formula; space group; system; theory; remark; result
Pt3ZrTeSe7; P3m1; -; MS1; -; electronic density of states near the Fermi level (within about 0.4 eV) 0.208 states/eV per atom
GdPdAl; Pnma; -; PBEsol; -; "electronic density of states near the Fermi level (within about 0.4 eV) 0.775 states/eV per atom; spin polarization around the Fermi energy -22.84 %; Voigt–Reuss–Hill shear modulus 33.92 GPa; isotropic Young's modulus in the Voigt–Reuss–Hill (VRH) scheme 91.47 GPa; maximum local spin moment 7.000 μ_B; polycrystalline Poisson's ratio ν (Hill average) 0.348"
CeFe2Zn3; P6/mmm; -; r2SCAN+SOC; doubtful; "electronic density of states near the Fermi level (within about 0.4 eV) 1.385 states/eV per atom; maximum local spin moment 2.690 μ_B; maximum magnitude of the site-projected orbital moment 0.312 μ_B"
HfW4Si3C8; P3m1; under biaxial strain of +3% in the (0001) plane; LDA; -; electronic density of states near the Fermi level (within about 0.4 eV) 0.499 states/eV per atom
Ta5V3N8; Amm2; -; r2SCAN+SOC; -; electronic density of states near the Fermi level (within about 0.4 eV) 0.229 states/eV per atom
Hf4MoN3; P63/mmc; -; LDA; -; electronic density of states near the Fermi level (within about 0.4 eV) 0.574 states/eV per atom
WSn2S4Se2; P1; Cm-type ordering; LDA; -; electronic density of states near the Fermi level (within about 0.4 eV) 0.329 states/eV per atom
NbPdSi; Pnma; -; r2SCAN+D3(BJ)+SOC; -; electronic density of states near the Fermi level (within about 0.4 eV) 0.522 states/eV per atom
InYSe2; Cmme; -; r²SCAN; -; electronic density of states near the Fermi level (within about 0.4 eV) 0.149 states/eV per atom
MoRu12; Im-3; +1.5% biaxial strain in the (001) plane; r²SCAN; -; "electronic density of states near the Fermi level (within about 0.4 eV) 1.102 states/eV per atom; E_strained − E_unstrained 9.891 meV atom⁻¹; half-trace of the in-plane stress tensor (compression negative) 7.316 GPa"
USn3; P4/mmm; -; PBEsol; -; "electronic density of states near the Fermi level (within about 0.4 eV) 1.616 states/eV per atom; maximum local spin moment 1.850 μ_B"
HfTiV2Se2Te6; P1; -; r2SCAN+D3(BJ); -; "electronic density of states near the Fermi level (within about 0.4 eV) 0.484 states/eV per atom; spin polarization around the Fermi energy 53.38 %; maximum local spin moment 1.740 μ_B"
Ta5NbMo6; Immm; -; PBEsol; -; electronic density of states near the Fermi level (within about 0.4 eV) 0.708 states/eV per atom
ZnCu2Al2S6; P1; -; LDA; -; electronic density of states near the Fermi level (within about 0.4 eV) 0.481 states/eV per atom
TaCr3S8; R-3m; uud state; PBEsol; -; "electronic density of states near the Fermi level (within about 0.4 eV) 0.616 states/eV per atom; spin polarization around the Fermi energy 19.29 %; maximum local spin moment 2.214 μ_B; energy relative to the ferromagnetically initialized state 37.85 meV per Cr atom"
V4AgAuS8; Cm; at 1.5 GPa; HLE17; -; electronic density of states near the Fermi level (within about 0.4 eV) 0.638 states/eV per atom
NpNi2Si2; I4/mmm; +1.5% biaxial strain in the (110) plane; PBEsol+SOC; doubtful: the average over energy may be far from the value at the Fermi level itself, and can even change the other way; electronic density of states near the Fermi level (within about 0.4 eV) 1.492 states/eV per atom
Al3In3P2N3Sb; Pmm2; +0.5% biaxial strain in the (100) plane; PBEsol; -; "electronic density of states near the Fermi level (within about 0.4 eV) 0.260 states/eV per atom; E_strained − E_unstrained 0.289 meV atom⁻¹; half-trace of the in-plane stress tensor (compression negative) 0.695 GPa"
NbPt3S8; C2/m; -; SOGGA; -; electronic density of states near the Fermi level (within about 0.4 eV) 0.270 states/eV per atom
Tl4Ga4SeSTe6; Pm; -; PBEsol; -; electronic density of states near the Fermi level (within about 0.4 eV) 0.322 states/eV per atom
Mg4Sc6HfZr; I4/mmm; under biaxial strain of -2% in the (001) plane; HSE06; -; "electronic density of states near the Fermi level (within about 0.4 eV) 0.735 states/eV per atom; half-trace of the in-plane stress tensor (compression negative) -1.175 GPa"
Ag2CoGeSe4; Pmn21; -; PBEsol; not the ground state; "electronic density of states near the Fermi level (within about 0.4 eV) 0.499 states/eV per atom; spin polarization around the Fermi energy -43.49 %; maximum local spin moment 1.913 μ_B"
Ag2GaSbSe4; Cmme; -; PBEsol; -; electronic density of states near the Fermi level (within about 0.4 eV) 0.295 states/eV per atom
Al8SiCN4S2; Amm2; uniaxial strain ε = -4.5% along [100]; BLYP; -; electronic density of states near the Fermi level (within about 0.4 eV) 0.113 states/eV per atom
Hf5PbSe8; C2/m; -; r2SCAN+rVV10; -; electronic density of states near the Fermi level (within about 0.4 eV) 0.426 states/eV per atom
SbTeSe4; C2/m; R-3m-type ordering; r2SCAN+D3(BJ); -; "electronic density of states near the Fermi level (within about 0.4 eV) 0.315 states/eV per atom; total energy with respect to the C2/c-ordered phase -2.173 meV atom⁻¹"
Mn16PbGe; C2/m; -; HSEsol; -; electronic density of states near the Fermi level (within about 0.4 eV) 0.523 states/eV per atom
Ba6Zn2HgIn3; Immm; under +2.25% shear between [010] and [100]; r2SCAN+SOC; -; electronic density of states near the Fermi level (within about 0.4 eV) 0.744 states/eV per atom
GaSb5; C2/c; 6 GPa; TASK; -; electronic density of states near the Fermi level (within about 0.4 eV) 0.401 states/eV per atom
Co4Pd4PtRu4; I4/m; same cell size and shape as Co4Pd4PtNi4; BEEF-vdW; -; "electronic density of states near the Fermi level (within about 0.4 eV) 1.220 states/eV per atom; spin polarization around the Fermi energy -23.63 %; maximum local spin moment 1.398 μ_B"
Sc4ZrS; C2/c; 2 GPa; r²SCAN; -; electronic density of states near the Fermi level (within about 0.4 eV) 0.936 states/eV per atom
Ba4Zn6TlInSn8; I-42m; -; rev-vdW-DF2; doubtful; electronic density of states near the Fermi level (within about 0.4 eV) 0.266 states/eV per atom